Calculated properties

RhPdZnGa [P4mm] was studied in r2SCAN meta-GGA, where its lattice constant a equals 3.040 Å, its lattice constant c equals 5.952 Å, its density equals 10.40 g/cm³, its mean distance to the nearest neighbour equals 2.594 Å and its shortest distance between two atoms equals 2.558 Å.
Within r2SCAN meta-GGA, Ni₂AuSn [I4/mmm] is found to have a lattice constant a of 5.801 Å, a lattice constant c of 6.867 Å, a density of 12.45 g/cm³, a mean distance to the nearest neighbour of 2.676 Å and a shortest distance between two atoms of 2.676 Å.